DFT results

| Crystal | Symmetry | System | Functional | Remark | Result | observed |
|---|---|---|---|---|---|---|
| wurtz-stannite Cu2HgSiS4 | - | Zn replacing Hg, substitution level 1/4 | DFT-r2SCAN | - | substitutional energy -1.40 eV | - |
| NiCu4Al5 | P4/mmm | (101) surface, 11.6 Å film | r2SCAN+rVV10 | - | surface energy γ 1.83 J/m2 | - |
| Ag2HgGeTe4 | I-4, No. 82 | neutral Hg monovacancy, simulation box of 32 atoms | DFT-r2SCAN | - | mean radial shift ⟨Δr⟩ of the defect's first neighbours (negative if inward) -0.288 Å; maximum host-atom displacement Δr_max 0.297 Å | - |
| Pd5Ag4(100) | I4/mmm, No. 139 | slab thickness = 8.4 Å | DFT-r2SCAN | - | work function φ 4.55 eV | - |
| C40 WSi2 | - | Li replacing W, substitution level 1/9 | DFT-r2SCAN | - | lattice parameter a 4.620 Å; lattice constant c 6.524 Å; ⟨dNN⟩ (dopant site, 10-fold coordination) 2.604 Å; change in cell volume per atom 0.349 % | - |
| Au9AgIn2 | P4/mmm, No. 123 | neutral interstitial Ag, 24-atom supercell, elemental reference states | DFT-PBEsol | - | formation energy E_f 3.91 eV | - |
| Sn3TeSe3 | P21/m, No. 11 | - | rev-vdW-DF2 | - | density of states within about 0.4 eV of the Fermi energy 0.387 states/eV per atom | - |
| MnNi3Ga2 | P-3m1, No. 164 | - | vdW-DF2 | - | total magnetic moment per atom 0.62 Bohr magnetons per atom | - |
| YCu4Ga8 | C2/m, No. 12 | neutral Cu monovacancy, simulation box of 26 atoms | DFT (LDA) | - | density of states within about 0.4 eV of the Fermi energy 0.305 states/eV per atom | - |
| MoSi2-type Au2Al | I4/mmm, No. 139 | - | DFT (LDA) | - | density of states within about 0.2 eV of the Fermi energy 0.239 states/eV per atom; mean Fermi velocity ⟨vF⟩ 11.57 10⁵ m/s | - |
| ordered Ga0.75Al0.25Se | P3m1, No. 156 | Bi replacing Se (site 5 of 8), substitution level 1/24 | r2SCAN+D3(BJ) | - | lattice parameter a 3.776 Å; lattice constant c 32.17 Å; ⟨dNN⟩ (dopant site, 3-fold coordination) 2.656 Å; change in cell volume per atom 0.908 % | - |
| HfTi2N3 | P-1, No. 2 | neutral H at an interstitial site, 24-atom supercell, elemental reference states | BEEF-vdW | doubtful: it includes the strain energy of another functional's geometry | formation energy E_f 2.20 eV | - |
| LaAuAl(100) | Imm2, No. 44 | slab thickness = 6.9 Å | DFT-r2SCAN | - | mean nearest-neighbour (NN) spacing 2.811 Å; slab thickness d between the centres of the outermost atoms 4.755 Å; shortest interatomic distance 2.584 Å | - |
| SnTaNbO6 | Cm, No. 8 | neutral O monovacancy (site 5 of 6), 27-atom supercell, elemental reference states | DFT-r2SCAN | - | formation energy E_f 5.86 eV | - |
| stannite Cu2HgSnSe4 | I-42m, No. 121 | - | HISS | - | calculated widest gap in the density of states around EF 0.656 eV; calculated HOMO-LUMO gap 0.656 eV | band gap 0.17 eV (tetragonal) |
| HfPd2P2(11-20) | P-3m1, No. 164 | slab thickness = 7.8 Å | DFT-PBEsol | - | surface energy γ 1.31 J/m2 | - |